DFT-PBEsol run on 4H-SiC (space group P63mc), substitutional W impurity at the C site (W_C), 4H polytype, hexagonal (h) C site, charge +3, 1 unpaired electron, W relaxed off the site, like an interstitial beside a vacancy (remark: from a small supercell, whose images affect the defect strongly) finished: interatomic distance between W and the 3rd through 4th nearest of the carbon atoms neighboring it or its unrelaxed position = 2.38 angstrom, W–C stretching force constant for the 3rd to 4th nearest C among the neighbors of W and of its initial site = 3.5 eV/Å², length of the 4th to 5th shortest W···Si contacts among Si atoms neighboring W or its site before relaxation = 2.44 angstrom, longitudinal spring constant between tungsten and its 4th through 5th nearest silicon atoms among the neighbors of its relaxed and initial positions = 9.8 eV/Å², tungsten–silicon separation for the 6th closest Si in the combined coordination environment of W and its unrelaxed site = 3.47 angstrom, W–Si stretching force constant for the 6th nearest Si among the neighbors of W and of its initial site = -2.0 eV/Å²